DFT results

gas-phase ligand-exchange reaction RhCl3 + SiH2Cl2 → RhHCl2 + SiHCl3 by transition-state theory with Eckart tunneling on ωB97M-V//ωB97X-D3(BJ) (remark: not checked against measurements; in ωB97M-V at 300 °C it's limited by collisions, so only an upper bound; a ground state's spin is unsure; needs a change of spin, so may be far slower; overstated, as the saddle lies below the reactants; a second search found a slower path, over a saddle) -> base-10 logarithm of the high-pressure-limit probability of reaction per collision on the singlet potential energy surface at 100 °C 0.0, base-10 logarithm of the high-pressure-limit probability of reaction per collision on the singlet potential energy surface at 200 °C 0.0, base-10 logarithm of the high-pressure-limit probability of reaction per collision on the singlet potential energy surface at 300 °C -0.2, base-10 logarithm of the high-pressure-limit probability of reaction per collision on the singlet potential energy surface at 400 °C -0.7
gas-phase protolysis WH2Cp2 + (CH3)2NNH2 → WH(CH3N(CH3)NH)Cp2 + H2 by transition-state theory with Eckart tunneling on ωB97M-V//ωB97X-D3(BJ) (remark: this method missed its lab check on rates) -> base-10 logarithm of the high-pressure-limit probability of reaction per collision at 100 °C -43.2, base-10 logarithm of the high-pressure-limit probability of reaction per collision at 200 °C -35.3, base-10 logarithm of the high-pressure-limit probability of reaction per collision at 300 °C -30.2, base-10 logarithm of the high-pressure-limit probability of reaction per collision at 400 °C -26.5
gas-phase silylation YCp3 + SiH4 → Y(SiH3)Cp2 + CpH by transition-state theory with Eckart tunneling on ωB97M-V//ωB97X-D3(BJ) (remark: not checked against measurements) -> base-10 logarithm of the high-pressure-limit probability of reaction per collision at 100 °C -22.8, base-10 logarithm of the high-pressure-limit probability of reaction per collision at 200 °C -18.7, base-10 logarithm of the high-pressure-limit probability of reaction per collision at 300 °C -16.1, base-10 logarithm of the high-pressure-limit probability of reaction per collision at 400 °C -14.2
homogeneous gas-phase protolytic reaction between SiH(CH3)(OCH3)2 and CH3OH producing SiH(OCH3)3 and CH4 by transition-state theory with Eckart tunneling on ωB97M-V//ωB97X-D3(BJ) (remark: this method missed its lab check on rates) -> base-10 logarithm of the high-pressure-limit probability of reaction per collision at 100 °C -26.8, base-10 logarithm of the high-pressure-limit probability of reaction per collision at 200 °C -22.5, base-10 logarithm of the high-pressure-limit probability of reaction per collision at 300 °C -19.6, base-10 logarithm of the high-pressure-limit probability of reaction per collision at 400 °C -17.6